tetragonal intermetallic AlHfBi in P4/nmm, tetragonal, on the lattice of MgHfBi by r²SCAN → mean nearest-neighbour (NN) spacing 2.985 Å, average Al-site bond length (9 nearest neighbors) 3.038 Å
orthorhombic intermetallic ZrGaInAl in Pmmm, orthorhombic by r²SCAN → density of states within about 0.2 eV of the Fermi energy 0.385 states/eV per atom, average band velocity magnitude at EF 6.784 10⁵ m/s, free-carrier plasma energy averaged over all directions 5.843 eV, directionally averaged resistivity–mean free path product 12.52 10⁻¹⁶ Ω m²